Simulation summary

When a nearest-neighbor $\mathrm{B_{Si}}$–$\mathrm{Mg_{Si}}$ pair in 4H-SiC in P6$_3$mc, hexagonal (4H polytype, charge 0, spin 3/2, on the quasi-cubic site of Si and the quasi-cubic site of Si, about C1 symmetry, nucleus: Si with 4 C at 1.85 to 1.88 Å, 5.08 Å from the atom with the most spin) is calculated with HSE06 (remark: the ground state is unsure; the isotropic part lacks core polarization), the ²⁹Si principal hyperfine coupling constant (smallest in magnitude) is 9.42 MHz, the ²⁹Si principal hyperfine coupling constant (intermediate in magnitude) is 10.2 MHz and the largest-magnitude principal value of the ²⁹Si hyperfine tensor is 10.7 MHz.